DFT results

InGaZnO₄ (P2/m), Ag at the Ga position, Ga and Zn ordered in rows, charge +1, spin 1/2, about Cs symmetry, nucleus: Zn with 4 O at 1.95 to 1.99 Å, 1.99 Å from the atom with the most spin, mean of 2 alike by hybrid DFT (HSE06) (remark: the isotropic part lacks core polarization) -> smallest-magnitude principal value of the ⁶⁷Zn hyperfine tensor -9.74 MHz, zinc-67 hyperfine interaction along the principal axis of intermediate coupling strength -14.9 MHz, principal component of A(⁶⁷Zn) with the largest absolute value -17.6 MHz
wurtzite ZnO (P6₃mc), H–N defect pair (Hᵢ–N_O), charge +1, spin 1/2, about Cs symmetry, nucleus: Zn with 3 O at 1.90 to 1.93 Å and 1 H at 2.09 Å, 2.76 Å from the atom with the most spin by hybrid DFT (HSE06) (remark: the isotropic part lacks core polarization) -> smallest-magnitude principal value of the ⁶⁷Zn hyperfine tensor -6.64 MHz, zinc-67 hyperfine interaction along the principal axis of intermediate coupling strength -9.04 MHz, principal component of A(⁶⁷Zn) with the largest absolute value -9.88 MHz
α-Al₂O₃, Zn at the Al position, charge 0, spin 1/2, about C1 symmetry, nucleus: Zn with 6 O at 1.92 to 2.12 Å, part of the defect, 2.08 Å from the atom with the most spin by hybrid DFT (HSE06) (remark: the isotropic part lacks core polarization) -> smallest-magnitude principal value of the ⁶⁷Zn hyperfine tensor -28.3 MHz, zinc-67 hyperfine interaction along the principal axis of intermediate coupling strength -73.7 MHz, principal component of A(⁶⁷Zn) with the largest absolute value -87.8 MHz
diamond cubic Si (Fd-3m), substitutional Zn, charge 0, spin 1, about C3v symmetry, nucleus: Zn with 4 Si at 2.34 to 2.45 Å, part of the defect and with the most spin by hybrid DFT (HSE06) (remark: the ground state is unsure; sensitive to the k-mesh; the isotropic part lacks core polarization) -> smallest-magnitude principal value of the ⁶⁷Zn hyperfine tensor -13.8 MHz, zinc-67 hyperfine interaction along the principal axis of intermediate coupling strength -13.8 MHz, principal component of A(⁶⁷Zn) with the largest absolute value -29.4 MHz